Calculated properties

formula & case & theory & remark & formation energy with Fermi level in mid gap [eV] \\
\hline
theta-Al2O3 & C_{O} defect, Wyckoff 4i, x = 0.5, y = 0, z = 0.76, growth conditions giving the defect its lowest formation energy & r²SCAN with HSE06 band edges & further charges may be stable & 3.96 \\